First-principles data

When NiTi2O5 [Cmcm, #63] is calculated with r²SCAN+U, the Ni 3d PDOS per atom integrated over occupied states is 8.2, the Ni 3d-band center vs. VBM (occupied states) is -2.72 eV, the Ti 3d PDOS per atom integrated over occupied states is 1.9, the Ti 3d-band center vs. VBM (occupied states) is -3.84 eV, the O 2p PDOS per atom integrated over occupied states is 5.0 and the O 2p-band center vs. VBM (occupied states) is -3.16 eV.